Pnma YScO3(100) on monolayer WS2 was studied in r2SCAN+rVV10 (remark: an idealized interface; this method failed its lab check), where its ion-relaxed inverse interfacial capacitance Ci⁻¹ equals 4.6 m²/F and its ΔEOT (relaxed ions) equals 1.6 Å. Fd-3m C(111) on Fm-3m CoSi2(111) was studied in r2SCAN+rVV10 (remark: an idealized interface; this method failed its lab check), where its ion-relaxed inverse interfacial capacitance Ci⁻¹ equals -3.6 m²/F and its ΔEOT (relaxed ions) equals -1.2 Å. Pmc21 ScAlN2(010) on Fm-3m Rh(100) was studied in r2SCAN+rVV10 (remark: an idealized interface; this method failed its lab check), where its ion-relaxed inverse interfacial capacitance Ci⁻¹ equals -0.7 m²/F and its ΔEOT (relaxed ions) equals -0.2 Å. Within r2SCAN+rVV10, P-3m1 La₂O₃(0001)/Fm-3m TiN(100) (remark: an idealized interface; this method failed its lab check) is found to have an ion-relaxed inverse interfacial capacitance Ci⁻¹ of -0.1 m²/F and a ΔEOT (relaxed ions) of 0.0 Å. Within r2SCAN+rVV10, P4₂/nmc HfO₂(001) (distorted by relaxation)/P6₃/mmc Ti(0001) (remark: an idealized interface; this method failed its lab check) is found to have an ion-relaxed inverse interfacial capacitance Ci⁻¹ of -1.3 m²/F and a ΔEOT (relaxed ions) of -0.4 Å. Pnma YAlO3(100) on Fm-3m Ag(110) was studied in r2SCAN+rVV10 (remark: an idealized interface; this method failed its lab check), where its ion-relaxed inverse interfacial capacitance Ci⁻¹ equals 1.9 m²/F and its ΔEOT (relaxed ions) equals 0.7 Å. I41/amd HfSiO4(101) on Fm-3m Ni(111) was studied in r2SCAN+rVV10 (remark: an idealized interface; this method failed its lab check), where its ion-relaxed inverse interfacial capacitance Ci⁻¹ equals 0.3 m²/F and its ΔEOT (relaxed ions) equals 0.1 Å. Within r2SCAN+rVV10, F-43m BN(110)/Fm-3m Pd(100) (remark: an idealized interface; this method failed its lab check) is found to have an ion-relaxed inverse interfacial capacitance Ci⁻¹ of -1.6 m²/F and a ΔEOT (relaxed ions) of -0.5 Å. Within r2SCAN+rVV10, Pnma CaZrO₃(001)/Im-3m Ta(110) (remark: an idealized interface; this method failed its lab check) is found to have an ion-relaxed inverse interfacial capacitance Ci⁻¹ of -0.6 m²/F and a ΔEOT (relaxed ions) of -0.2 Å. F-43m BN(110)/Pm-3m NiAl(110) was studied in r2SCAN+rVV10 (remark: an idealized interface; this method failed its lab check), where its ion-relaxed inverse interfacial capacitance Ci⁻¹ equals -2.2 m²/F and its ΔEOT (relaxed ions) equals -0.8 Å. Within r2SCAN+rVV10, P6₃/m Si₃N₄(0001)/I4/mmm WSi₂(110) (remark: an idealized interface; this method failed its lab check) is found to have an ion-relaxed inverse interfacial capacitance Ci⁻¹ of -0.2 m²/F and a ΔEOT (relaxed ions) of -0.1 Å. Pbam PbZrO3(001), distorted by relaxation, on Fm-3m TiN(100) was studied in r2SCAN+rVV10 (remark: carriers leaked into the film; it rests on a soft mode; an idealized interface; this method failed its lab check), where its ion-relaxed inverse interfacial capacitance Ci⁻¹ equals 0.2 m²/F and its ΔEOT (relaxed ions) equals 0.1 Å. F-43m BN(110)/Fm-3m Rh(110) was studied in r2SCAN+rVV10 (remark: an idealized interface; this method failed its lab check), where its ion-relaxed inverse interfacial capacitance Ci⁻¹ equals -2.0 m²/F and its ΔEOT (relaxed ions) equals -0.7 Å. Within r2SCAN+rVV10, Pmc2₁ ScAlN₂(110)/Pm-3m FeCo(110) (remark: an idealized interface; this method failed its lab check) is found to have an ion-relaxed inverse interfacial capacitance Ci⁻¹ of -0.7 m²/F and a ΔEOT (relaxed ions) of -0.3 Å. Within r2SCAN+rVV10, P3₁21 GeO₂(10-10)/Fm-3m Pd(111) (remark: an idealized interface; this method failed its lab check) is found to have an ion-relaxed inverse interfacial capacitance Ci⁻¹ of -1.1 m²/F and a ΔEOT (relaxed ions) of -0.4 Å. R-3c LaAlO₃(10-14) (distorted by relaxation)/Fm-3m NiSi₂(110) was studied in r2SCAN+rVV10 (remark: an idealized interface; this method failed its lab check), where its ion-relaxed inverse interfacial capacitance Ci⁻¹ equals 0.7 m²/F and its ΔEOT (relaxed ions) equals 0.3 Å.